r2SCAN+rVV10 gives monoclinic Cs2Gd6N2Te7 [C2/m, monoclinic] (at 300 K) a lattice thermal conductivity along the a axis within a single 100 nm grain of 0.41 W/m-K, a b-axis κ_ph within one 100 nm crystallite of 1.6 W/m-K and a lattice thermal conductivity κ_L of an individual 100 nm crystallite along the c axis of 0.48 W/m-K. r2SCAN meta-GGA predicts that rhombohedral ZnAlAsS [R3m, rhombohedral] (at 300 K) has a lattice thermal conductivity along the a axis within a single 100 nm grain of 8.1 W/m-K, a b-axis κ_ph within one 100 nm crystallite of 8.1 W/m-K and a lattice thermal conductivity κ_L of an individual 100 nm crystallite along the c axis of 6.7 W/m-K. r2SCAN meta-GGA gives BaTa2O6 [C2/m] (at 300 K) a lattice thermal conductivity along the a axis within a single 100 nm grain of 2.4 W/m-K, a b-axis κ_ph within one 100 nm crystallite of 5.1 W/m-K and a lattice thermal conductivity κ_L of an individual 100 nm crystallite along the c axis of 1.9 W/m-K. r2SCAN meta-GGA gives beta-zinc orthoarsenite (at 300 K) a lattice thermal conductivity along the a axis within a single 100 nm grain of 1.1 W/m-K, a b-axis κ_ph within one 100 nm crystallite of 2.0 W/m-K and a lattice thermal conductivity κ_L of an individual 100 nm crystallite along the c axis of 1.0 W/m-K. r2SCAN+rVV10 predicts that GaAl2Te3 [C2/m] (at 300 K) has a lattice thermal conductivity along the a axis within a single 100 nm grain of 1.0 W/m-K, a b-axis κ_ph within one 100 nm crystallite of 6.8 W/m-K and a lattice thermal conductivity κ_L of an individual 100 nm crystallite along the c axis of 1.4 W/m-K. r2SCAN+rVV10 gives monoclinic Sr6TeSe2S3 [C2/m, monoclinic] (at 600 K) a lattice thermal conductivity along the a axis within a single 100 nm grain of 1.6 W/m-K, a b-axis κ_ph within one 100 nm crystallite of 1.9 W/m-K and a lattice thermal conductivity κ_L of an individual 100 nm crystallite along the c axis of 1.7 W/m-K. r2SCAN meta-GGA gives monoclinic Lu15ScO24 [C2, monoclinic] (at 600 K) a lattice thermal conductivity along the a axis within a single 100 nm grain of 3.2 W/m-K, a b-axis κ_ph within one 100 nm crystallite of 3.3 W/m-K and a lattice thermal conductivity κ_L of an individual 100 nm crystallite along the c axis of 3.3 W/m-K. r2SCAN+rVV10 gives Sr5As4 [Cmce] (at 600 K) a lattice thermal conductivity along the a axis within a single 100 nm grain of 0.80 W/m-K, a b-axis κ_ph within one 100 nm crystallite of 0.83 W/m-K and a lattice thermal conductivity κ_L of an individual 100 nm crystallite along the c axis of 0.90 W/m-K. r2SCAN+U gives GdFeO3-type bismuth manganese trioxide (at 300 K) a lattice thermal conductivity along the a axis within a single 100 nm grain of 1.7 W/m-K, a b-axis κ_ph within one 100 nm crystallite of 2.4 W/m-K and a lattice thermal conductivity κ_L of an individual 100 nm crystallite along the c axis of 1.4 W/m-K. r2SCAN meta-GGA gives orthorhombic SrCaSn2O6 [Pmc2_1, orthorhombic] (at 600 K) a lattice thermal conductivity along the a axis within a single 100 nm grain of 2.3 W/m-K, a b-axis κ_ph within one 100 nm crystallite of 2.3 W/m-K and a lattice thermal conductivity κ_L of an individual 100 nm crystallite along the c axis of 2.4 W/m-K. r2SCAN+rVV10 predicts that orthorhombic Ba6As3O [Cmc2_1, orthorhombic] (at 300 K) (remark: metallic, and in good metals electrons carry most of the heat; the lattice part leaves out scattering by electrons, so may be too high) has a lattice thermal conductivity along the a axis within a single 100 nm grain of 0.63 W/m-K, a b-axis κ_ph within one 100 nm crystallite of 0.58 W/m-K and a lattice thermal conductivity κ_L of an individual 100 nm crystallite along the c axis of 0.80 W/m-K. r2SCAN meta-GGA predicts that hexagonal Na2ReO3 [P6_3/mcm, hexagonal] (at 600 K) has a lattice thermal conductivity along the a axis within a single 100 nm grain of 1.5 W/m-K, a b-axis κ_ph within one 100 nm crystallite of 1.5 W/m-K and a lattice thermal conductivity κ_L of an individual 100 nm crystallite along the c axis of 1.3 W/m-K. r2SCAN+U predicts that trigonal MnSnTeO6 [P-31c, trigonal] (at 300 K) has a lattice thermal conductivity along the a axis within a single 100 nm grain of 5.9 W/m-K, a b-axis κ_ph within one 100 nm crystallite of 5.9 W/m-K and a lattice thermal conductivity κ_L of an individual 100 nm crystallite along the c axis of 3.2 W/m-K. r2SCAN+U predicts that NiGa2GeO6 [C2/c] (at 300 K) has a lattice thermal conductivity along the a axis within a single 100 nm grain of 7.1 W/m-K, a b-axis κ_ph within one 100 nm crystallite of 8.7 W/m-K and a lattice thermal conductivity κ_L of an individual 100 nm crystallite along the c axis of 12 W/m-K. r2SCAN meta-GGA gives trigonal Ho2O2Se [P-3m1, trigonal] (at 300 K) a lattice thermal conductivity along the a axis within a single 100 nm grain of 11 W/m-K, a b-axis κ_ph within one 100 nm crystallite of 11 W/m-K and a lattice thermal conductivity κ_L of an individual 100 nm crystallite along the c axis of 6.3 W/m-K. r2SCAN+U predicts that BaCr2O4 [Pmmn] (at 600 K) has a lattice thermal conductivity along the a axis within a single 100 nm grain of 8.0 W/m-K, a b-axis κ_ph within one 100 nm crystallite of 2.5 W/m-K and a lattice thermal conductivity κ_L of an individual 100 nm crystallite along the c axis of 8.3 W/m-K. r2SCAN+U predicts that monoclinic Zn2Ni3O8 [C2/m, monoclinic] (at 300 K) has a lattice thermal conductivity along the a axis within a single 100 nm grain of 5.7 W/m-K, a b-axis κ_ph within one 100 nm crystallite of 9.7 W/m-K and a lattice thermal conductivity κ_L of an individual 100 nm crystallite along the c axis of 11 W/m-K. r2SCAN meta-GGA gives orthorhombic BaZnO2 (barium zinc oxide) [Cmcm, orthorhombic] (at 600 K) a lattice thermal conductivity along the a axis within a single 100 nm grain of 2.5 W/m-K, a b-axis κ_ph within one 100 nm crystallite of 1.4 W/m-K and a lattice thermal conductivity κ_L of an individual 100 nm crystallite along the c axis of 1.9 W/m-K. r2SCAN+U predicts that orthorhombic Mg2NiO4 [Imma, orthorhombic] (at 300 K) has a lattice thermal conductivity along the a axis within a single 100 nm grain of 20 W/m-K, a b-axis κ_ph within one 100 nm crystallite of 14 W/m-K and a lattice thermal conductivity κ_L of an individual 100 nm crystallite along the c axis of 13 W/m-K. r2SCAN meta-GGA gives CuCrZrS4 [Cm] (at 300 K) a lattice thermal conductivity along the a axis within a single 100 nm grain of 1.1 W/m-K, a b-axis κ_ph within one 100 nm crystallite of 3.2 W/m-K and a lattice thermal conductivity κ_L of an individual 100 nm crystallite along the c axis of 1.8 W/m-K. r2SCAN meta-GGA predicts that Ho3GaS6 [Cmc21] (at 600 K) has a lattice thermal conductivity along the a axis within a single 100 nm grain of 1.3 W/m-K, a b-axis κ_ph within one 100 nm crystallite of 1.1 W/m-K and a lattice thermal conductivity κ_L of an individual 100 nm crystallite along the c axis of 1.4 W/m-K. r2SCAN meta-GGA predicts that monoclinic MgAl2TeO6 [C2/c, monoclinic] (at 600 K) has a lattice thermal conductivity along the a axis within a single 100 nm grain of 3.3 W/m-K, a b-axis κ_ph within one 100 nm crystallite of 2.8 W/m-K and a lattice thermal conductivity κ_L of an individual 100 nm crystallite along the c axis of 4.7 W/m-K. r2SCAN+U gives monoclinic SrLaNiRuO6 [Pc, monoclinic] (at 300 K) a lattice thermal conductivity along the a axis within a single 100 nm grain of 2.7 W/m-K, a b-axis κ_ph within one 100 nm crystallite of 2.4 W/m-K and a lattice thermal conductivity κ_L of an individual 100 nm crystallite along the c axis of 2.6 W/m-K. r2SCAN meta-GGA gives rhombohedral Sr2BiIn3O8 [R3m, rhombohedral] (at 600 K) a lattice thermal conductivity along the a axis within a single 100 nm grain of 1.9 W/m-K, a b-axis κ_ph within one 100 nm crystallite of 1.9 W/m-K and a lattice thermal conductivity κ_L of an individual 100 nm crystallite along the c axis of 1.5 W/m-K.